Relaxed structures from a DFT study of Ge at the (21-31) twin boundary in hcp Ru

They can include metastable forms and reference structures, such as a clean host or a free molecule. Learned potentials proposed many of the starting structures, and made any amorphous part.

A periodic cell (GeRu167), relaxed in r2SCAN with the first 24 atoms held:
168
Lattice="8.6692 6.1701 0 -6.474 6.1701 0 0 0 24.8674" pbc="T T T"
Ru -2.416 6.273 0.571
Ru 2.632 6.273 0.571
Ru 7.68 6.273 0.571
Ru -1.919 2.56 0.914
Ru 3.129 2.56 0.914
Ru 1.702 8.73 0.914
Ru -0.534 4.715 1.592
Ru 4.514 4.715 1.592
Ru 3.087 10.885 1.592
Ru 0.551 2.303 1.689
Ru -0.875 8.473 1.689
Ru 4.173 8.473 1.689
Ru -2.361 2.955 23.524
Ru 2.687 2.955 23.524
Ru -3.431 5.287 23.465
Ru 1.617 5.287 23.465
Ru 6.665 5.287 23.465
Ru 1.261 9.125 23.524
Ru 0.234 3.251 24.295
Ru -1.192 9.421 24.295
Ru 3.856 9.421 24.295
Ru -5.105 6.892 24.648
Ru -0.057 6.892 24.648
Ru 4.99 6.892 24.648
Ru -3.016 4.409 2.402
Ru 2.032 4.409 2.402
Ru 0.606 10.579 2.403
Ru -4.115 6.791 2.512
Ru 0.933 6.791 2.512
Ru 5.981 6.791 2.512
Ru -0.158 0.358 3.261
Ru -1.585 6.529 3.261
Ru 3.463 6.528 3.261
Ru -1.244 2.753 3.477
Ru 3.806 2.753 3.478
Ru 2.378 8.923 3.478
Ru 1.277 2.458 4.16
Ru -0.148 8.629 4.162
Ru 4.899 8.629 4.161
Ru -4.861 4.863 4.257
Ru 0.186 4.863 4.257
Ru 5.235 4.864 4.259
Ru -2.338 4.572 4.991
Ru 2.711 4.573 4.994
Ru 1.284 10.743 4.995
Ru -3.402 6.968 5.136
Ru 1.645 6.97 5.138
Ru 6.692 6.969 5.137
Ru 0.546 0.507 5.857
Ru -0.88 6.677 5.857
Ru 4.167 6.679 5.859
Ru -0.531 2.929 6.02
Ru -1.956 9.098 6.022
Ru 3.091 9.099 6.023
Ru 2.001 2.615 6.732
Ru 0.574 8.787 6.735
Ru 5.621 8.785 6.734
Ru -4.131 5.033 6.881
Ru 0.918 5.033 6.88
Ru 5.966 5.034 6.88
Ru -1.605 4.749 7.633
Ru 3.444 4.75 7.631
Ru 2.015 10.917 7.634
Ru -2.661 7.144 7.758
Ru 2.387 7.144 7.761
Ru 7.434 7.14 7.757
Ru -5.191 6.846 8.473
Ru -0.142 6.842 8.48
Ru 4.904 6.846 8.479
Ru 0.193 3.089 8.591
Ru -1.232 9.266 8.6
Ru 3.814 9.265 8.598
Ru -2.307 2.794 9.277
Ru 2.738 2.803 9.279
Ru 1.32 8.961 9.299
Ru -3.441 5.178 9.532
Ru 1.614 5.177 9.52
Ru 6.655 5.175 9.535
Ru -0.916 4.903 10.225
Ru 4.121 4.899 10.271
Ru -1.97 7.287 10.332
Ru 2.695 11.061 10.266
Ru -0.532 1.11 10.351
Ru 3.091 7.283 10.363
Ru 0.574 7.036 11.025
Ru -4.473 7.056 11.028
Ru 5.636 7.062 11.03
Ru 0.938 3.22 11.082
Ru -0.501 9.382 11.091
Ru 4.563 9.389 11.09
Ru -1.647 2.925 11.857
Ru 3.381 2.908 11.868
Ru 1.957 9.084 11.872
Ru -2.775 5.438 12.206
Ru 2.282 5.449 12.181
Ru 7.308 5.452 12.209
Ru -5.481 6.077 12.994
Ru 4.626 6.076 13.005
Ge -0.489 6.014 13.059
Ru -0.927 9.796 13.348
Ru 4.122 9.787 13.346
Ru 0.545 3.552 13.369
Ru -0.891 1.45 14.03
Ru 2.738 7.633 14.033
Ru -2.337 7.651 14.043
Ru -1.965 3.855 14.124
Ru 3.085 3.883 14.119
Ru 1.656 10.044 14.122
Ru 1.589 1.752 14.844
Ru 5.219 7.939 14.837
Ru 0.174 7.95 14.849
Ru -3.778 5.55 14.941
Ru 1.289 5.528 14.954
Ru 6.312 5.552 14.957
Ru -1.274 5.809 15.733
Ru 3.788 5.821 15.704
Ru 2.362 11.982 15.703
Ru -0.177 3.418 15.927
Ru -1.609 9.597 15.914
Ru 3.447 9.589 15.915
Ru -2.699 3.714 16.601
Ru 2.35 3.72 16.598
Ru 0.919 9.864 16.59
Ru -3.047 7.488 16.701
Ru 2.024 7.478 16.702
Ru 7.062 7.478 16.698
Ru 0.913 1.601 17.438
Ru -0.503 7.765 17.427
Ru 4.539 7.768 17.434
Ru -4.493 5.375 17.576
Ru 0.56 5.37 17.582
Ru 5.607 5.372 17.577
Ru -1.966 5.667 18.286
Ru 3.081 5.664 18.297
Ru 1.654 11.832 18.294
Ru -0.889 3.243 18.463
Ru 4.16 3.242 18.461
Ru 2.731 9.413 18.459
Ru -3.422 3.555 19.173
Ru 1.629 3.554 19.173
Ru 0.202 9.725 19.174
Ru -3.764 7.306 19.319
Ru 1.284 7.307 19.322
Ru 6.332 7.305 19.321
Ru 0.183 1.42 20.073
Ru -1.243 7.591 20.069
Ru 3.806 7.591 20.07
Ru -5.236 5.199 20.197
Ru -0.189 5.198 20.197
Ru 4.861 5.197 20.199
Ru -2.704 5.492 20.917
Ru 2.344 5.492 20.916
Ru 7.392 5.491 20.915
Ru -1.617 3.077 21.037
Ru 3.433 3.075 21.036
Ru 2.006 9.246 21.035
Ru 0.882 3.371 21.719
Ru -0.544 9.541 21.719
Ru 4.504 9.543 21.719
Ru -4.457 7.162 21.972
Ru 0.591 7.161 21.971
Ru 5.638 7.162 21.97
Ru -0.5 1.278 22.698
Ru -1.926 7.447 22.699
Ru 3.122 7.447 22.7
Ru -0.888 5.06 22.798
Ru 4.16 5.061 22.798
Ru 2.734 11.231 22.798

A periodic cell (GeRu167), relaxed in r2SCAN with the first 24 atoms held:
168
Lattice="8.6692 6.1701 0 -6.474 6.1701 0 0 0 24.8674" pbc="T T T"
Ru -2.416 6.273 0.571
Ru 2.632 6.273 0.571
Ru 7.68 6.273 0.571
Ru -1.919 2.56 0.914
Ru 3.129 2.56 0.914
Ru 1.702 8.73 0.914
Ru -0.534 4.715 1.592
Ru 4.514 4.715 1.592
Ru 3.087 10.885 1.592
Ru 0.551 2.303 1.689
Ru -0.875 8.473 1.689
Ru 4.173 8.473 1.689
Ru -2.361 2.955 23.524
Ru 2.687 2.955 23.524
Ru -3.431 5.287 23.465
Ru 1.617 5.287 23.465
Ru 6.665 5.287 23.465
Ru 1.261 9.125 23.524
Ru 0.234 3.251 24.295
Ru -1.192 9.421 24.295
Ru 3.856 9.421 24.295
Ru -5.105 6.892 24.648
Ru -0.057 6.892 24.648
Ru 4.99 6.892 24.648
Ru -3.019 4.413 2.402
Ru 2.029 4.413 2.402
Ru 0.602 10.582 2.403
Ru -4.12 6.792 2.515
Ru 0.93 6.794 2.516
Ru 5.977 6.793 2.513
Ru -0.166 0.363 3.261
Ru -1.591 6.534 3.263
Ru 3.457 6.532 3.263
Ru -1.25 2.758 3.477
Ru 3.798 2.759 3.479
Ru 2.372 8.926 3.48
Ru 1.269 2.466 4.163
Ru -0.158 8.635 4.162
Ru 4.889 8.634 4.163
Ru -4.871 4.869 4.256
Ru 0.178 4.869 4.258
Ru 5.226 4.87 4.261
Ru -2.349 4.58 4.996
Ru 2.698 4.581 4.998
Ru 1.273 10.749 4.998
Ru -3.413 6.977 5.142
Ru 1.635 6.978 5.136
Ru 6.679 6.977 5.137
Ru 0.533 0.517 5.855
Ru -0.892 6.685 5.859
Ru 4.154 6.688 5.864
Ru -0.543 2.942 6.029
Ru -1.971 9.108 6.024
Ru 3.077 9.107 6.024
Ru 1.985 2.623 6.74
Ru 0.562 8.797 6.736
Ru 5.604 8.799 6.737
Ru 0.906 5.045 6.894
Ru 5.948 5.041 6.883
Ru -4.149 5.051 6.888
Ru -1.633 4.767 7.637
Ru 3.431 4.757 7.634
Ru 1.998 10.93 7.633
Ru 2.365 7.143 7.777
Ru -2.672 7.151 7.762
Ru 7.418 7.154 7.758
Ru -5.212 6.858 8.48
Ru -0.171 6.871 8.485
Ru 4.887 6.86 8.481
Ru 0.157 3.091 8.567
Ru -1.249 9.282 8.595
Ru 3.796 9.276 8.604
Ru -2.332 2.812 9.274
Ru 2.738 2.812 9.294
Ru 1.287 8.985 9.287
Ru -3.474 5.203 9.529
Ru 1.598 5.243 9.51
Ru 6.638 5.2 9.549
Ru -0.58 1.101 10.338
Ru -0.97 4.94 10.27
Ru 4.091 4.91 10.281
Ru 2.687 11.068 10.268
Ru -2.001 7.32 10.386
Ru 3.072 7.303 10.359
Ge 0.822 3.218 10.975
Ru -4.484 7.042 11.026
Ru 0.56 7.071 11.034
Ru 5.604 7.07 11.043
Ru -0.522 9.403 11.082
Ru 4.546 9.403 11.101
Ru -1.666 2.943 11.851
Ru 3.296 2.96 11.899
Ru 1.939 9.101 11.864
Ru -2.797 5.467 12.22
Ru 2.245 5.485 12.238
Ru 7.287 5.455 12.228
Ru -5.477 6.019 13.018
Ru -0.421 6.047 13.012
Ru 4.634 6.05 13.02
Ru 0.63 3.57 13.325
Ru -0.918 9.747 13.349
Ru 4.139 9.752 13.356
Ru -0.873 1.445 14.018
Ru -2.298 7.611 14.038
Ru 2.749 7.617 14.024
Ru -1.928 3.862 14.099
Ru 3.122 3.886 14.148
Ru 1.666 10.029 14.127
Ru 1.618 1.724 14.842
Ru 0.182 7.915 14.838
Ru 5.237 7.92 14.841
Ru -3.761 5.528 14.948
Ru 1.288 5.531 14.93
Ru 6.334 5.537 14.942
Ru -1.244 5.799 15.694
Ru 3.81 5.813 15.705
Ru 2.378 11.973 15.691
Ru -0.149 3.401 15.879
Ru -1.581 9.579 15.928
Ru 3.46 9.578 15.919
Ru -2.677 3.701 16.586
Ru 2.369 3.701 16.599
Ru 0.938 9.873 16.599
Ru -3.019 7.466 16.691
Ru 2.028 7.467 16.692
Ru 7.078 7.469 16.69
Ru 0.931 1.594 17.43
Ru -0.492 7.753 17.433
Ru 4.554 7.762 17.434
Ru -4.476 5.362 17.572
Ru 0.57 5.359 17.573
Ru 5.62 5.366 17.579
Ru -1.955 5.654 18.291
Ru 3.091 5.655 18.294
Ru 1.666 11.826 18.294
Ru -0.876 3.237 18.454
Ru 4.169 3.233 18.462
Ru 2.743 9.405 18.46
Ru -3.409 3.548 19.167
Ru 1.635 3.546 19.171
Ru 0.212 9.717 19.172
Ru -3.754 7.299 19.319
Ru 1.294 7.299 19.318
Ru 6.343 7.301 19.316
Ru 0.192 1.415 20.067
Ru -1.234 7.584 20.069
Ru 3.814 7.585 20.069
Ru -5.228 5.193 20.195
Ru -0.18 5.192 20.193
Ru 4.868 5.193 20.196
Ru -2.697 5.487 20.913
Ru 2.351 5.488 20.914
Ru 7.398 5.489 20.913
Ru -1.61 3.071 21.032
Ru 3.438 3.071 21.034
Ru 2.011 9.241 21.034
Ru 0.886 3.369 21.719
Ru -0.54 9.538 21.719
Ru 4.508 9.539 21.718
Ru -4.452 7.159 21.968
Ru 0.595 7.159 21.969
Ru 5.643 7.159 21.97
Ru -0.496 1.276 22.699
Ru -1.922 7.445 22.699
Ru 3.125 7.445 22.7
Ru -0.886 5.059 22.797
Ru 4.162 5.059 22.798
Ru 2.736 11.228 22.797

A periodic cell (GeRu167), relaxed in r2SCAN with the first 24 atoms held:
168
Lattice="8.6692 6.1701 0 -6.474 6.1701 0 0 0 24.8674" pbc="T T T"
Ru -2.416 6.273 0.571
Ru 2.632 6.273 0.571
Ru 7.68 6.273 0.571
Ru -1.919 2.56 0.914
Ru 3.129 2.56 0.914
Ru 1.702 8.73 0.914
Ru -0.534 4.715 1.592
Ru 4.514 4.715 1.592
Ru 3.087 10.885 1.592
Ru 0.551 2.303 1.689
Ru -0.875 8.473 1.689
Ru 4.173 8.473 1.689
Ru -2.361 2.955 23.524
Ru 2.687 2.955 23.524
Ru -3.431 5.287 23.465
Ru 1.617 5.287 23.465
Ru 6.665 5.287 23.465
Ru 1.261 9.125 23.524
Ru 0.234 3.251 24.295
Ru -1.192 9.421 24.295
Ru 3.856 9.421 24.295
Ru -5.105 6.892 24.648
Ru -0.057 6.892 24.648
Ru 4.99 6.892 24.648
Ru -3.016 4.412 2.405
Ru 2.031 4.411 2.405
Ru 0.606 10.582 2.404
Ru -4.115 6.793 2.515
Ru 0.932 6.793 2.513
Ru 5.981 6.792 2.514
Ru -0.16 0.362 3.264
Ru -1.586 6.531 3.264
Ru 3.462 6.531 3.264
Ru -1.244 2.758 3.479
Ru 3.804 2.757 3.48
Ru 2.378 8.928 3.479
Ru 1.276 2.465 4.165
Ru -0.15 8.633 4.163
Ru 4.899 8.634 4.162
Ru -4.861 4.869 4.262
Ru 0.186 4.868 4.264
Ru 5.234 4.867 4.261
Ru -2.339 4.578 4.998
Ru 2.71 4.579 4.997
Ru 1.283 10.749 4.998
Ru -3.405 6.976 5.142
Ru 1.643 6.975 5.142
Ru 6.692 6.975 5.142
Ru 0.544 0.516 5.864
Ru -0.884 6.685 5.861
Ru 4.166 6.684 5.86
Ru -0.53 2.936 6.031
Ru -1.959 9.106 6.026
Ru 3.09 9.105 6.023
Ru 1.996 2.624 6.743
Ru 0.571 8.794 6.737
Ru 5.622 8.794 6.74
Ru -4.132 5.046 6.886
Ru 0.913 5.044 6.883
Ru 5.962 5.042 6.885
Ru -1.608 4.758 7.637
Ru 3.437 4.756 7.639
Ru 2.015 10.928 7.633
Ru 2.387 7.15 7.761
Ru -2.662 7.153 7.767
Ru 7.433 7.152 7.768
Ru -5.199 6.863 8.489
Ru -0.145 6.856 8.488
Ru 4.904 6.859 8.479
Ru 0.194 3.109 8.619
Ru -1.237 9.275 8.602
Ru 3.813 9.276 8.598
Ru -2.308 2.81 9.284
Ru 2.734 2.812 9.296
Ru 1.32 8.974 9.283
Ru -3.445 5.193 9.531
Ru 1.606 5.18 9.55
Ru 6.659 5.189 9.535
Ru -0.936 4.917 10.263
Ru 4.127 4.903 10.265
Ru 2.697 11.077 10.266
Ru -0.546 1.122 10.373
Ru -1.968 7.294 10.368
Ru 3.088 7.28 10.359
Ru -4.477 7.08 11.041
Ru 0.578 7.064 11.027
Ru 5.629 7.061 11.036
Ru 0.911 3.254 11.132
Ru -0.483 9.393 11.091
Ru 4.561 9.399 11.075
Ru -1.666 2.936 11.897
Ru 3.399 2.936 11.852
Ru 1.982 9.09 11.854
Ru 7.297 5.432 12.203
Ru -2.84 5.458 12.216
Ru 2.249 5.48 12.188
Ru -5.492 6.019 13.001
Ru -0.466 6.029 13.011
Ru 4.618 6.062 13.006
Ru -0.918 9.773 13.346
Ru 4.105 9.76 13.349
Ge 0.551 3.664 13.473
Ru -0.932 1.402 14.001
Ru -2.307 7.623 14.014
Ru 2.728 7.606 14.011
Ru -1.993 3.883 14.095
Ru 3.109 3.859 14.122
Ru 1.644 10.023 14.121
Ru 1.619 1.731 14.805
Ru 0.165 7.923 14.834
Ru 5.197 7.927 14.845
Ru -3.791 5.539 14.947
Ru 6.327 5.559 14.941
Ru 1.274 5.562 14.994
Ru -1.267 5.804 15.69
Ru 3.8 5.807 15.697
Ru 2.358 11.972 15.691
Ru -0.174 3.42 15.91
Ru -1.599 9.579 15.918
Ru 3.442 9.585 15.918
Ru -2.7 3.706 16.588
Ru 2.357 3.703 16.593
Ru 0.923 9.876 16.597
Ru -3.033 7.465 16.687
Ru 2.014 7.469 16.685
Ru 7.063 7.474 16.679
Ru 0.917 1.593 17.418
Ru -0.518 7.764 17.427
Ru 4.538 7.764 17.433
Ru -4.492 5.366 17.569
Ru 0.555 5.361 17.567
Ru 5.605 5.367 17.577
Ru -1.968 5.657 18.295
Ru 3.079 5.658 18.292
Ru 1.652 11.83 18.29
Ru -0.888 3.237 18.447
Ru 4.157 3.239 18.456
Ru 2.73 9.41 18.46
Ru 1.626 3.55 19.167
Ru -3.42 3.55 19.166
Ru 0.199 9.72 19.168
Ru -3.765 7.301 19.315
Ru 1.284 7.304 19.318
Ru 6.331 7.304 19.316
Ru 0.183 1.419 20.063
Ru -1.243 7.587 20.066
Ru 3.804 7.587 20.067
Ru -5.236 5.197 20.195
Ru -0.189 5.195 20.197
Ru 4.859 5.195 20.194
Ru -2.705 5.491 20.911
Ru 2.343 5.491 20.912
Ru 7.391 5.49 20.912
Ru -1.617 3.074 21.03
Ru 3.43 3.074 21.032
Ru 2.004 9.242 21.032
Ru 0.882 3.368 21.716
Ru -0.545 9.541 21.718
Ru 4.503 9.541 21.717
Ru -4.457 7.159 21.965
Ru 0.59 7.16 21.967
Ru 5.638 7.161 21.968
Ru -0.499 1.277 22.696
Ru -1.926 7.446 22.699
Ru 3.122 7.446 22.699
Ru -0.888 5.059 22.795
Ru 4.16 5.06 22.796
Ru 2.733 11.23 22.796

A periodic cell (GeRu167), relaxed in r2SCAN with the first 24 atoms held:
168
Lattice="8.6692 6.1701 0 -6.474 6.1701 0 0 0 24.8674" pbc="T T T"
Ru -2.416 6.273 0.571
Ru 2.632 6.273 0.571
Ru 7.68 6.273 0.571
Ru -1.919 2.56 0.914
Ru 3.129 2.56 0.914
Ru 1.702 8.73 0.914
Ru -0.534 4.715 1.592
Ru 4.514 4.715 1.592
Ru 3.087 10.885 1.592
Ru 0.551 2.303 1.689
Ru -0.875 8.473 1.689
Ru 4.173 8.473 1.689
Ru -2.361 2.955 23.524
Ru 2.687 2.955 23.524
Ru -3.431 5.287 23.465
Ru 1.617 5.287 23.465
Ru 6.665 5.287 23.465
Ru 1.261 9.125 23.524
Ru 0.234 3.251 24.295
Ru -1.192 9.421 24.295
Ru 3.856 9.421 24.295
Ru -5.105 6.892 24.648
Ru -0.057 6.892 24.648
Ru 4.99 6.892 24.648
Ru -3.016 4.413 2.403
Ru 2.032 4.413 2.405
Ru 0.605 10.582 2.404
Ru -4.115 6.793 2.514
Ru 0.932 6.793 2.514
Ru 5.981 6.793 2.514
Ru -0.159 0.363 3.263
Ru -1.586 6.532 3.264
Ru 3.462 6.533 3.264
Ru -1.244 2.759 3.478
Ru 3.804 2.759 3.479
Ru 2.378 8.93 3.479
Ru 1.276 2.466 4.159
Ru -0.151 8.637 4.162
Ru 4.898 8.634 4.162
Ru -4.861 4.869 4.259
Ru 0.187 4.87 4.261
Ru 5.234 4.871 4.261
Ru -2.338 4.581 4.995
Ru 2.709 4.581 4.996
Ru 1.283 10.752 4.996
Ru -3.404 6.981 5.144
Ru 1.644 6.978 5.14
Ru 6.692 6.977 5.139
Ru 0.544 0.517 5.861
Ru -0.882 6.687 5.861
Ru 4.167 6.688 5.861
Ru -0.53 2.938 6.027
Ru -1.956 9.106 6.027
Ru 3.088 9.108 6.024
Ru 0.572 8.798 6.739
Ru 5.618 8.795 6.737
Ru 2.002 2.627 6.75
Ru -4.133 5.045 6.884
Ru 0.915 5.047 6.883
Ru 5.963 5.044 6.885
Ru -1.608 4.764 7.632
Ru 3.438 4.761 7.635
Ru 2.012 10.929 7.632
Ru -2.657 7.155 7.765
Ru 2.377 7.162 7.765
Ru 7.433 7.152 7.76
Ru -5.191 6.864 8.483
Ru -0.14 6.859 8.483
Ru 4.9 6.854 8.49
Ru 0.187 3.115 8.597
Ru -1.234 9.276 8.599
Ru 3.815 9.278 8.598
Ru -2.307 2.814 9.279
Ru 2.732 2.82 9.264
Ru 1.317 8.983 9.288
Ru -3.441 5.192 9.53
Ru 1.605 5.197 9.541
Ru 6.66 5.194 9.539
Ru 4.118 4.928 10.245
Ru -0.935 4.913 10.265
Ru 2.705 11.099 10.263
Ru -0.543 1.129 10.357
Ru -1.957 7.291 10.373
Ru 3.078 7.299 10.362
Ru -4.494 7.038 11.043
Ru 0.567 7.086 11.049
Ru 5.625 7.065 11.041
Ru 0.909 3.246 11.091
Ru -0.492 9.411 11.105
Ru 4.561 9.4 11.081
Ge 3.418 2.968 11.803
Ru -1.664 2.924 11.865
Ru 1.995 9.114 11.855
Ru -2.81 5.418 12.216
Ru 2.231 5.498 12.222
Ru 7.319 5.482 12.222
Ru -0.446 6.044 13.002
Ru -5.471 6.052 13.027
Ru 4.613 6.053 13.01
Ru 0.499 3.598 13.348
Ru -0.865 9.768 13.343
Ru 4.113 9.766 13.362
Ru -0.886 1.449 14.03
Ru -2.318 7.574 14.044
Ru 2.733 7.617 14.027
Ru 3.101 3.838 14.079
Ru -1.978 3.858 14.125
Ru 1.649 10.039 14.126
Ru 1.592 1.752 14.842
Ru 0.172 7.912 14.839
Ru 5.216 7.92 14.836
Ru 1.272 5.529 14.928
Ru -3.783 5.536 14.964
Ru 6.319 5.549 14.955
Ru -1.264 5.805 15.692
Ru 3.789 5.794 15.69
Ru 2.361 11.974 15.705
Ru -0.177 3.414 15.916
Ru -1.603 9.573 15.905
Ru 3.443 9.576 15.92
Ru -2.698 3.701 16.601
Ru 2.355 3.709 16.578
Ru 0.922 9.87 16.598
Ru -3.031 7.469 16.689
Ru 2.014 7.464 16.689
Ru 7.061 7.471 16.694
Ru 0.92 1.592 17.428
Ru -0.509 7.763 17.428
Ru 4.537 7.753 17.427
Ru -4.491 5.361 17.579
Ru 0.559 5.362 17.573
Ru 5.601 5.362 17.573
Ru -1.967 5.656 18.295
Ru 3.079 5.655 18.291
Ru 1.653 11.825 18.294
Ru -0.889 3.235 18.46
Ru 4.156 3.235 18.454
Ru 2.732 9.402 18.459
Ru -3.421 3.547 19.172
Ru 1.629 3.547 19.166
Ru 0.2 9.717 19.169
Ru -3.765 7.301 19.318
Ru 1.283 7.299 19.317
Ru 6.332 7.3 19.317
Ru 0.184 1.415 20.069
Ru -1.244 7.585 20.067
Ru 3.804 7.585 20.068
Ru -5.237 5.193 20.197
Ru -0.187 5.192 20.194
Ru 4.859 5.192 20.195
Ru -2.704 5.488 20.913
Ru 2.344 5.487 20.912
Ru 7.391 5.488 20.914
Ru -1.616 3.07 21.033
Ru 3.432 3.071 21.031
Ru 2.004 9.241 21.034
Ru 0.882 3.368 21.718
Ru -0.545 9.538 21.719
Ru 4.502 9.538 21.718
Ru -4.457 7.159 21.969
Ru 0.59 7.158 21.967
Ru 5.638 7.159 21.969
Ru -0.5 1.275 22.699
Ru -1.925 7.445 22.698
Ru 3.122 7.444 22.698
Ru -0.888 5.059 22.797
Ru 4.16 5.058 22.796
Ru 2.733 11.228 22.798

A periodic cell (GeRu167), relaxed in r2SCAN with the first 24 atoms held:
168
Lattice="8.6692 6.1701 0 -6.474 6.1701 0 0 0 24.8674" pbc="T T T"
Ru -2.416 6.273 0.571
Ru 2.632 6.273 0.571
Ru 7.68 6.273 0.571
Ru -1.919 2.56 0.914
Ru 3.129 2.56 0.914
Ru 1.702 8.73 0.914
Ru -0.534 4.715 1.592
Ru 4.514 4.715 1.592
Ru 3.087 10.885 1.592
Ru 0.551 2.303 1.689
Ru -0.875 8.473 1.689
Ru 4.173 8.473 1.689
Ru -2.361 2.955 23.524
Ru 2.687 2.955 23.524
Ru -3.431 5.287 23.465
Ru 1.617 5.287 23.465
Ru 6.665 5.287 23.465
Ru 1.261 9.125 23.524
Ru 0.234 3.251 24.295
Ru -1.192 9.421 24.295
Ru 3.856 9.421 24.295
Ru -5.105 6.892 24.648
Ru -0.057 6.892 24.648
Ru 4.99 6.892 24.648
Ru -3.015 4.408 2.404
Ru 2.034 4.408 2.405
Ru 0.608 10.579 2.406
Ru -4.113 6.789 2.513
Ru 0.935 6.791 2.514
Ru 5.982 6.791 2.515
Ru -0.156 0.358 3.262
Ru -1.583 6.527 3.262
Ru 3.466 6.526 3.264
Ru -1.24 2.752 3.48
Ru 3.807 2.751 3.48
Ru 2.382 8.921 3.479
Ru 1.28 2.456 4.159
Ru -0.145 8.627 4.163
Ru 4.904 8.626 4.163
Ru -4.857 4.862 4.258
Ru 0.192 4.861 4.261
Ru 5.239 4.86 4.26
Ru -2.33 4.57 4.998
Ru 2.718 4.572 4.996
Ru 1.289 10.739 4.996
Ru -3.398 6.966 5.138
Ru 1.649 6.966 5.139
Ru 6.7 6.966 5.142
Ru 0.556 0.5 5.877
Ru -0.875 6.677 5.862
Ru 4.173 6.675 5.859
Ru -0.524 2.923 6.022
Ru -1.95 9.095 6.023
Ru 3.098 9.095 6.025
Ru 2.007 2.611 6.736
Ru 0.581 8.78 6.737
Ru 5.63 8.779 6.739
Ru -4.119 5.025 6.886
Ru 0.921 5.033 6.884
Ru 5.971 5.029 6.883
Ru -1.591 4.74 7.631
Ru 3.449 4.736 7.647
Ru 2.027 10.916 7.637
Ru -2.65 7.139 7.758
Ru 2.396 7.136 7.763
Ru 7.438 7.132 7.766
Ru -5.187 6.849 8.443
Ru -0.135 6.84 8.478
Ru 4.912 6.838 8.48
Ru 0.204 3.093 8.601
Ru -1.22 9.256 8.603
Ru 3.825 9.258 8.605
Ru -2.296 2.787 9.29
Ru 2.748 2.804 9.262
Ru 1.337 8.976 9.292
Ru -3.401 5.15 9.528
Ru 1.612 5.168 9.537
Ru 6.66 5.169 9.532
Ru -0.928 4.893 10.292
Ru 4.12 4.882 10.282
Ru -1.928 7.271 10.347
Ru 2.692 11.035 10.28
Ru -0.521 1.099 10.402
Ru 3.098 7.273 10.362
Ge -4.455 7.059 10.979
Ru 0.592 7.052 11.028
Ru 5.635 7.05 11.025
Ru 0.929 3.221 11.094
Ru -0.478 9.379 11.096
Ru 4.575 9.371 11.092
Ru -1.647 2.909 11.866
Ru 3.403 2.9 11.867
Ru 1.973 9.076 11.866
Ru 7.25 5.426 12.209
Ru -2.862 5.457 12.241
Ru 2.248 5.451 12.21
Ru -5.54 6.046 12.988
Ru -0.474 6.092 12.996
Ru 4.588 6.079 13.004
Ru 4.115 9.796 13.35
Ru 0.478 3.652 13.355
Ru -0.965 9.799 13.35
Ru -0.913 1.484 14.027
Ru 2.718 7.638 14.034
Ru -1.993 3.889 14.12
Ru 3.052 3.882 14.126
Ru -2.317 7.647 14.06
Ru 1.638 10.055 14.113
Ru 1.579 1.774 14.831
Ru 5.203 7.942 14.84
Ru 0.161 7.953 14.835
Ru -3.792 5.566 14.933
Ru 1.249 5.574 14.947
Ru 6.301 5.565 14.943
Ru -1.277 5.822 15.703
Ru 3.771 5.821 15.7
Ru 2.352 12.002 15.673
Ru -0.193 3.426 15.908
Ru -1.618 9.598 15.913
Ru 3.434 9.598 15.909
Ru -2.709 3.724 16.591
Ru 2.335 3.723 16.595
Ru 0.912 9.895 16.591
Ru -3.048 7.486 16.697
Ru 2.002 7.491 16.695
Ru 7.05 7.485 16.694
Ru 0.904 1.608 17.428
Ru -0.52 7.779 17.428
Ru 4.526 7.779 17.43
Ru -4.506 5.382 17.574
Ru 0.542 5.382 17.576
Ru 5.594 5.382 17.576
Ru -1.98 5.67 18.293
Ru 3.07 5.669 18.292
Ru 1.644 11.839 18.292
Ru -0.899 3.25 18.457
Ru 4.148 3.25 18.458
Ru 2.72 9.421 18.457
Ru -3.43 3.56 19.17
Ru 1.617 3.56 19.168
Ru 0.192 9.731 19.168
Ru -3.773 7.312 19.32
Ru 1.276 7.312 19.318
Ru 6.323 7.313 19.317
Ru 0.177 1.425 20.067
Ru -1.25 7.596 20.068
Ru 3.798 7.596 20.068
Ru -5.242 5.204 20.194
Ru -0.195 5.203 20.196
Ru 4.853 5.203 20.195
Ru -2.71 5.496 20.914
Ru 2.338 5.496 20.913
Ru 7.387 5.497 20.912
Ru -1.622 3.08 21.033
Ru 3.426 3.08 21.033
Ru 2 9.25 21.032
Ru 0.878 3.375 21.718
Ru -0.548 9.545 21.718
Ru 4.5 9.544 21.718
Ru -4.461 7.164 21.969
Ru 0.587 7.164 21.969
Ru 5.635 7.164 21.969
Ru -0.502 1.279 22.698
Ru -1.928 7.449 22.697
Ru 3.119 7.448 22.697
Ru -0.889 5.062 22.797
Ru 4.158 5.062 22.796
Ru 2.732 11.232 22.797
